According to DFT-r2SCAN, Mo$_3$In on an a-ZrO$_2$ substrate (remark: a learned potential made the glass) has a Φ$_m$,vac (separated metal slab) of 4.10 eV and a rigid work of separation of 1.13 J/m².
According to r2SCAN+rVV10, the cubic GeTe(110)/CuInO$_2$(01$\bar{1}$2) interface has an interfacial work of separation of 0.778 J/m², a closest atomic contact across the interface of 2.01 Å and a dipole-induced potential shift at the interface of 0.340 eV.
According to DFT-r2SCAN, PtGa2 on Ga2AsP(001) has a specific interface energy γ$_i$ of 0.909 J/m².
At the r2SCAN+rVV10 level, I4/mmm TiAl3(112) on P-62m TaN(10-11) shows an interfacial work of separation of 3.04 J/m², a closest atomic contact across the interface of 1.86 Å and a ΔΦ (TiAl$_3$ relative to TaN) of 0.0949 eV.
At the r2SCAN+rVV10 level, the NdS(100)/ZnTe(100) interface (remark: this method failed a lab check: work of separation) shows an interfacial work of separation of 0.624 J/m².
According to DFT-r2SCAN, PtTi on an a-SiO$_2$ substrate (remark: a learned potential made the glass) has a gate electrode EWF of 4.01 eV, a Φ$_m$,vac (separated metal slab) of 3.70 eV and a rigid work of separation of 2.06 J/m².
According to r2SCAN+rVV10 with HSE06 band edges, P63/mmc Er(0001) on P-4m2 CdZnTe2(112) [zincblende (110)], fit 3 (remark: this method failed a lab check: a barrier's change between two metals on one substrate; 4f levels left out) has an n-type Schottky barrier of 0.393 eV and a p-type Schottky barrier of 1.14 eV.
At the r2SCAN+rVV10 level, the Pt$_2$Ge(10$\bar{1}$0)/PtO$_2$(100) interface shows a closest atomic contact across the interface of 1.80 Å and a dipole-induced potential shift at the interface of -1.80 eV.